Calculations on Si on P's site in K4BeP2 in R-3m with r2SCAN+rVV10 with HSE06 band edges yield a number of unpaired electrons in the +1 charge state of 2, a number of unpaired electrons in the 0 charge state of 1 and a number of unpaired electrons in the -1 charge state of 0.00.